Simulation summary

We ran DFT-r2SCAN on Tl2AcNp3O12 [R-3m] and found that its formation energy from the elements is -2.70 eV atom⁻¹.